HISS gives As substituting for Al (AsAl) (site 1 of 2) in SrAl4O7 (C2/c) (on 1 of 16 sublattice sites) a computed width of the largest electronic gap close to E_F of 5.617 eV and a computed energy gap between occupied and unoccupied states of 5.617 eV. As measured, SrAl4O7 (C2/c) has an optical gap of 5.11 eV (powder, doped with 15% Dy3+, combustion synthesis, UV absorption).
DFT-HSE06 gives a neutral Zn antisite on the Cd site (ZnCd) (site 1 of 2) in ordered Cd0.75Zn0.25S (Amm2) (32-atom supercell) a computed width of the largest electronic gap close to E_F of 2.243 eV and a computed energy gap between occupied and unoccupied states of 2.243 eV.
SCC-DFTB (tight binding) gives Si (P2221) a computed width of the largest electronic gap close to E_F of 1.963 eV and a computed energy gap between occupied and unoccupied states of 1.963 eV. Measurements on Si (cubic, Fd-3m) find a band gap of 1.12 eV (298 K).
B3LYP predicts that Ti substituting for Sc (TiSc) (site 2 of 2) in Sc2CdSnO6 (R3) (on 1 of 8 sublattice sites) has a computed width of the largest electronic gap close to E_F of 3.051 eV, a net magnetic moment of the simulation cell (spin only) of 0.998 μ_B and a largest atomic spin magnetic moment of 0.877 μ_B.
DFT-HSE06 gives Hf substituting for Mo (HfMo) in layered hexagonal MgMoN2 (12.5% Hf doping) a computed width of the largest electronic gap close to E_F of 0.357 eV and a computed energy gap between occupied and unoccupied states of 0.000 eV.
DFT-HSE06 gives Zr3Ge2SiN8 (Imm2) a computed width of the largest electronic gap close to E_F of 2.137 eV and a computed energy gap between occupied and unoccupied states of 2.137 eV.
CAM-B3LYP predicts that Zn substituting for Hg (ZnHg) in Cd2Hg2SeTe3 (P-4m2) (on 1 of 8 sublattice sites) has a computed width of the largest electronic gap close to E_F of 2.863 eV and a computed energy gap between occupied and unoccupied states of 2.863 eV.
DFT-HSE06 predicts that Fe substituting for Si in chalcopyrite ZnSiAs2 (I-42d) (1 in 8) (remark: doubtful) has a computed width of the largest electronic gap close to E_F of 0.552 eV. In the lab, undoped ZnSiAs2 (chalcopyrite, I-42d) shows a band gap of 1.74 eV (300 K).
DD-r2SCANH gives Zn substituting for Tl (site 1 of 2) in RbScTl2Cl6 (R3) (25% Zn) (remark: doubtful) a computed width of the largest electronic gap close to E_F of 2.422 eV.
MS1 gives a neutral Sr monovacancy (VSr) in SrCaPI (R3m) (28-atom supercell) a computed width of the largest electronic gap close to E_F of 1.547 eV and a computed energy gap between occupied and unoccupied states of 0.515 eV.
HSE06+D3(BJ) gives a neutral Hf interstitial (Hf_{i}) in Hf4ZrS9Se (P3m1) (60-atom supercell) a computed width of the largest electronic gap close to E_F of 0.646 eV and a computed energy gap between occupied and unoccupied states of 0.000 eV.
DFT-HSE06 predicts that a neutral Ge antisite on the Hf site (GeHf) (site 2 of 2) in Hf3GeO8 (P2/m) (24-atom supercell) has a computed width of the largest electronic gap close to E_F of 3.643 eV and a computed energy gap between occupied and unoccupied states of 3.643 eV.